DFT results

crystal & space group & case & theory & remark & result \\
\hline
BaCaCdPAs (100) surface & No. 36 & 8.7 Å thick film & r²SCAN & - & computed band gap 1.10 eV \\
TiMoAl$_4$ & No. 119 & neutral missing Mo atom, supercell of 48 atoms & r²SCAN & - & mean outward shift of the defect site's first shell of neighbours -0.021 Å \\
CuNiCo6Al4 & I4/mmm & - & HSE12s & doubtful: the cell isn't fully relaxed & density of states within about 0.4 eV of the Fermi level 0.323 states/eV per atom; spin polarisation near the Fermi level -36.33 %; largest spin moment on one atom 1.964 μB; energy of mixing from CuCo3Al2 and NiCo3Al2 in the P4/mmm structure 28.69 meV/atom \\
AgAl (001) surface & No. 59 & 18.9 Å thick film & GGA-PBEsol & - & work function 4.19 eV \\
MgBe$_2$N$_2$ (10$\bar{1}$1) surface & No. 164 & 9.1 Å thick film & GGA-PBEsol & - & electron affinity 1.28 eV \\
CaTlTeI & - & S at the I position in a sheet, 1 in every 9 substituted & r2SCAN+D3(BJ) & - & net spin moment of the cell 1 μB; largest spin moment on one atom 0.462 μB \\
Cu & No. 12 & - & r²SCAN & - & density of states within about 0.4 eV of the Fermi level 0.273 states/eV per atom \\
Pt5PbP & P4/mmm & - & HSE & - & density of states within about 0.4 eV of the Fermi level 0.266 states/eV per atom \\
BiAlTe$_3$ (001) surface & No. 11 & 21.4 Å thick film & HISS+SOC & doubtful: it includes the strain energy of another functional's geometry & surface energy 0.23 J/m2 \\
W$_3$Mo$_2$Ni (010) surface & No. 38 & 6.4 Å thick film & r²SCAN & - & density of states within about 0.2 eV of the Fermi level 0.742 states/eV per atom \\
Rb2MnF5 & P4/mmm & Mg substituting for Mn, 1 in 4 & r2SCAN+rVV10 & doubtful: the cell isn't fully relaxed & net spin moment of the cell 3.471 μB; largest spin moment on one atom 3.390 μB \\
AuAg$_{12}$Sn$_3$ & No. 38 & neutral Au on the Ag site (site 1 of 7), 32-site supercell, all Δμ = 0 relative to the elemental phases & r²SCAN & - & defect formation energy -0.14 eV \\
Fe7Ir & P4/mmm & In substituting for Ir, 1 in 4 & r²SCAN & - & lattice constant a 4.119 Å; lattice constant c 5.811 Å; mean distance from the doped site to its 8 nearest neighbours 2.589 Å; change in volume per atom 0.965 % \\
Ba$_2$MgS$_2$I$_2$ (100) surface & No. 139 & 7.4 Å thick film & HSE & - & ionization energy 4.77 eV \\
Ca$_3$Ga$_2$O$_6$ & No. 139 & - & r²SCAN & - & energy of formation -2.68 eV/atom \\
Fe$_{15}$Ni & No. 221 & Cr at the Fe position (site 4 of 4), 1 in every 30 substituted & r²SCAN & doubtful & density of states within about 0.4 eV of the Fermi level 0.591 states/eV per atom; spin polarisation near the Fermi level -46.37 %; net spin moment of the cell 74.58 μB; largest spin moment on one atom 2.971 μB \\